Calculations on the H-transfer step from adsorbed CH2NC to the Mo(111) surface, CH2NC* → CHNC* + H* with harmonic transition-state theory on r2SCAN+rVV10//rev-vdW-DF2 (remark: the same calculation in rev-vdW-DF2 missed its lab check on barriers) yield a log10 of the rate constant of the forward reaction in s⁻¹ at 200 °C of 10.1, a log10 of the rate constant of the forward reaction in s⁻¹ at 300 °C of 10.6, a log10 of the rate constant of the forward reaction in s⁻¹ at 400 °C of 11.0 and a log₁₀(k_−1/s⁻¹), reverse step, per site with θ = 1 for each reacting adsorbate, T = 300 °C of 6.1.

With RPBE//r2SCAN+rVV10, we obtain for the removal of one surface atom as InF3(g) on (111)-oriented bixbyite In2O3 fluorinated to 3.4 bridging F per nm² and then covered with 4.5 adsorbed HF per nm² (lateral cell area of 1.78 nm²) (remark: not checked against measurements; a rebuilt layer, which a real surface needn't reach; an upper bound) a lowest removal energy found among the sites, with any ligands supplied by the surface of 1.55 eV.

With rev-vdW-DF2, we obtain for the reaction AlCpCl2* → AlCpCl* + Cl* on Al-terminated θ-CuAl2(001) (remark: the saddle has no imaginary mode on a rigid slab) a breaking Al-Cl bond distance at the TS of 3.23 angstrom, a net adsorbate charge at the transition state from Bader analysis of -1.78 e and a ΔZPE‡ (forward) of -0.04 eV.

Calculations on an isolated pair of neutral Sc and La atoms (lowest electronic state found, relative to the separate atoms) with scalar-relativistic ωB97M-V (remark: not checked against measurements) yield a pair potential V(r) at r = 0.7 Å of 620.3 eV, a pair potential V(r) at r = 0.8 Å of 391.6 eV, a pair potential V(r) at r = 0.9 Å of 258.4 eV, a pair potential V(r) at r = 1 Å of 171.0 eV, a pair potential V(r) at r = 1.1 Å of 111.9 eV and a pair potential V(r) at r = 1.2 Å of 75.02 eV.

Calculations on a single adatom of Cu on W(110) with one quarter of its top-layer sites taken by Mo with transition-state theory on r2SCAN+rVV10 (remark: not checked against measurements; the added element's arrangement is assumed) yield a k_hop per path along the easiest direction (T = 25 °C) of 350000 s⁻¹, a k_hop per path along the easiest direction (T = 100 °C) of 7.8e+06 s⁻¹, a k_hop per path along the easiest direction (T = 250 °C) of 2.7e+08 s⁻¹ and a k_hop per path along the easiest direction (T = 400 °C) of 1.9e+09 s⁻¹.

With DFT (r2SCAN), we obtain for a free-standing 0.86 nm diameter [10-10] nanowire of Ru [P63/mmc] (20 atoms per repeat, 300 K, current along the wire) (remark: not checked against measurements; magnetic here, unlike the bulk, perhaps spuriously; functionals differ widely on its moments; a lower magnetic state may have been missed) a ballistic Landauer conductance of 4.75 G₀, a conductance per unit cross-section in the ballistic limit of 0.637 ×10¹⁵ S/m², a ratio of ballistic conductance per cross-sectional area to that of the bulk of 0.453, a CRTA conductivity divided by the bulk value at identical τ of 0.179 and a majority-spin fraction of the ballistic conductance of 57 %.

With PBEsol + Boltzmann transport with a constant mean free path, we obtain for YPdSi [No. 59] (structure optimized with r2SCAN, axes chosen so that b > c > a) (remark: not checked against measurements) a three-axis-averaged transverse orbital Δρ/ρ(0) at Bℓ = 100 T nm (ℓ the mean free path) of 2.5 %, a three-axis-averaged transverse orbital Δρ/ρ(0) at Bℓ = 1000 T nm (ℓ the mean free path) of 48 %, a longitudinal orbital MR ratio [ρ(B) − ρ(0)]/ρ(0) at Bℓ = 100 T nm, three-axis mean of 0.96 % and a longitudinal orbital MR ratio [ρ(B) − ρ(0)]/ρ(0) at Bℓ = 1000 T nm, three-axis mean of 13 %.

With r2SCAN+rVV10//rev-vdW-DF2, we obtain for the reaction CH2NH* → CH2* + NH* on Al/Rh-terminated RhAl(110) (remark: the same calculation in rev-vdW-DF2 missed its lab check) an Ea from the adsorbed reactant of 1.01 eV and an ETS − E(gas-phase reactant) of -0.52 eV.

Calculations on the reaction Si2H6(g) → Si2H5* + H* (dissociative adsorption; Si2H5 goes to the Si atom and H to the As atom) at the two atoms of one dimer (bare Si and bare As) on clean Si(001)-(2×1) (2.36 nm² slab cell) with HSE06-D3(BJ)//r2SCAN+rVV10 (remark: r2SCAN+rVV10 missed its lab check on barriers; a lower path may exist; its electronic state is in doubt) yield an activation barrier from the adsorbed state of 1.20 eV, a transition-state energy relative to the separated reactants of 0.35 eV, a reverse barrier of 1.77 eV and an energetic span δE, max(Ej − Ei) with state j after state i of 1.20 eV.

Calculations on the reaction [C4H9S]* + Hf(MeCp)2Me(OMe) → Me* + [C4H9S]Hf(MeCp)2(OMe) (Hf(MeCp)2Me(OMe) = methoxo(methyl)bis(methylcyclopentadienyl)hafnium) at a full inhibitor layer of butanethiol (bound by BuSH → C4H9S* + ½ H2; 6.1 per nm²), less one molecule per cell, on Cu (111), bare (surface cell area 1.48 nm², p = 10 Pa) with transition-state theory on r2SCAN+rVV10 (remark: not checked against measurements; from a constrained structure, not a true saddle; with estimated vibrations) yield a log10 A (s⁻¹), reaction from the adsorbed state, 250 °C of 11.6 and a log10 k_fwd (k_fwd in s⁻¹, adsorbed reactant) at 250 °C of -26.7.

With r2SCAN-D4//ωB97X-D3(BJ), we obtain for the gas-phase dissociative ionization e⁻ + AsH(OH) → As(OH)⁺ + H + 2 e⁻ (remark: not checked against measurements) a thermochemical threshold Eth(0 K) of 11.34 eV.

Calculations on the gas-phase ion-pair formation e⁻ + RuBr2(CO) → RuBr2⁻ + CO⁺ + e⁻ with r2SCAN-D4//ωB97X-D3(BJ) (remark: not checked against measurements) yield a thermochemical threshold Eth(0 K) of 13.05 eV.

With transition-state theory on r2SCAN+rVV10, we obtain for a single Co adatom on monolayer h-BN (remark: this method missed its lab check on barriers; only a scale, as the barrier is under 3 kT) a k_hop per path along the easiest direction (T = 250 °C) of 2e+11 s⁻¹ and a k_hop per path along the easiest direction (T = 400 °C) of 3.9e+11 s⁻¹.

Calculations on WSi2 [I4/mmm] (C11b structure, in biaxial tension in (001), equal strains in the plane, free along its normal) with DFT (r2SCAN) (remark: past the first instability in r2SCAN) yield a minimum acoustic tensor eigenvalue ρv² under 14% biaxial strain of 54.1 GPa.

With harmonic transition-state theory on r2SCAN+rVV10//rev-vdW-DF2, we obtain for the surface reaction CH2CHCCH2* + O* ⟶ CH2CHCCH* + OH* on the Ir(211) slab (remark: the same calculation in rev-vdW-DF2 missed its lab check on barriers; a much lower path may exist) a log10 of the forward reaction rate per site in s⁻¹ at unit coverages and 200 °C of -4.0, a log10 of the forward reaction rate per site in s⁻¹ at unit coverages and 300 °C of -1.1, a log10 of the forward reaction rate per site in s⁻¹ at unit coverages and 400 °C of 1.0 and a log₁₀(k_−1/s⁻¹), reverse step, per site with θ = 1 for each reacting adsorbate, T = 300 °C of -4.4.

With r2SCAN-D4//ωB97X-D3(BJ), we obtain for gaseous TeHPh (name: hydrido(phenyl)tellurium) (remark: not checked against measurements; the ion is at best metastable) an electron affinity E(optimized neutral) − E(optimized anion) of 0.13 eV and an E(neutral) − E(anion) at the anion's equilibrium geometry of 0.73 eV.

Calculations on the (F(i) + F(i)) complex in InGaZnO4 [No. 10] (Ga/Zn row ordering, q = -1, S = 1/2, near-Cs symmetry) with PBEsol on HSE06 geometries (remark: this charge is never the stable one) yield a total fluorine spin population of 0.01 electrons, a total gallium spin population of -0.01 electrons, a total indium spin population of 0.00 electrons, a total oxygen spin population of 0.95 electrons and a total zinc spin population of 0.05 electrons.

With DFT (r2SCAN), we obtain for diffusion of C-site N via C vacancies in 4H-SiC (path: the lowest for long-range travel within one plane, charge +2) (remark: a rival form or path lies close; the pair may not be bound; the supercell may bias an open shell's anisotropy; not checked against measurements) a biaxial strain sensitivity of the activation energy for migration, (001) plane, tension positive of -66 meV/%, a lowest (signed) strain coefficient of the migration energy among orientations, under uniaxial tension along [100] of -50 meV/% and a maximum strain derivative of the migration barrier over orientations, uniaxial stress along [100] (tensile strain positive) of 12 meV/%.

Calculations on gaseous SiCl3(NiPr2)⁺ (doublet, cation of: trichloro(diisopropylamino)silane) with ωB97X-D3(BJ) yield a Si(center)–Cl(ligand) distance of 1.993 angstrom, a Si–N distance of 1.822 angstrom, a minimum bond angle θ(Cl–Si–Cl) of 111 deg, a maximum Cl-Si-Cl angle of 114 deg, a minimum Cl-Si-N angle of 103 deg and a widest angle at silicon between Si–Cl and Si–N bonds of 113 deg.

Calculations on the gas-phase ion-pair formation e⁻ + MgCl(NMe2) → Mg(NMe2)⁺ + Cl⁻ + e⁻ with ωB97M-V//ωB97X-D3(BJ) (remark: not checked against measurements; a ground state's spin is unsure) yield a thermochemical threshold Eth(0 K) of 8.16 eV.

Calculations on the reaction Hf* + TiF4(g) → [1 Ti in Hf's place]* + HfF4(g) at a top Hf atom (originally bonded to 6 O) on bare monoclinic HfO2(-111) (1.31 nm² cell) with ωB97M-V//r2SCAN+rVV10 (remark: not checked against measurements) yield a reaction energy for the conversion step of 0.96 eV.

With DFT (r2SCAN), we obtain for a Ga atom (neighbours O at 1.84, 1.85, 1.90 and 2.28 Å; nearest metal Ga at 2.96 Å; 2.5 Å from the defect) with the most spin in its sphere at an O vacancy (charge +1; the missing O was bonded to 2 Ga and 1 Zn; nearest metals Ga at 1.7 Å, Ga at 2.5 Å, Zn at 2.8 Å, Ga at 3.4 Å and Ga at 3.6 Å) in amorphous gallium-zinc oxide (5:1 Ga:Zn) (remark: a learned potential made the glass; it may ionize in a larger cell; this form is never the stable one in HSE06) a s-projected atomic spin population (PAW sphere) of 0.081 electrons, a l = 1 projected spin population in the atom's PAW augmentation sphere of 0.059 electrons and a local d spin magnetization in the PAW sphere of 0.006 electrons.

With r2SCAN with HSE06 band edges, we obtain for Be(Ti) in anatase TiO2 [No. 141] (remark: the host's gap is unsure; the carriers probably lie mostly on the host's atoms) a (4+/+) thermodynamic transition level above the valence band edge of 1.03 eV and a (4+/+) thermodynamic transition level below the conduction band edge of 2.60 eV.

Calculations on a regular Hf-O bond near the interface of amorphous HfO2 on amorphous Al2O3 (1.3 Å into the amorphous HfO2 from interface 1, total charge 0, reaction: Hf-O + H2 → Hf-H + H-O) with r2SCAN + harmonic transition-state theory (remark: one path at one site in one model; the bonds that change differ from those named; only H's modes are counted; no tunnelling; not checked against measurements) yield a ratio of reverse rate constants for H and D, kr(H)/kr(D), at 125 °C of 3.0 and a ratio of reverse rate constants for H and D, kr(H)/kr(D), at 400 °C of 2.1.